NiTa2O6 in P42/mnm by DFT-HSE06 -> computed E_gap 4.44 eV
B2BaO6Zr in R-3 by DFT-HSE06 -> computed E_gap 6.06 eV
AlCNb3 in Cmcm by DFT-r2SCAN -> shear elastic modulus 104 GPa, Young's modulus of elasticity 266 GPa
C2FeN2Sr2 in Ibam, (1 1 2) surface, no spin by DFT-r2SCAN -> specific surface energy 0.92 J/m^2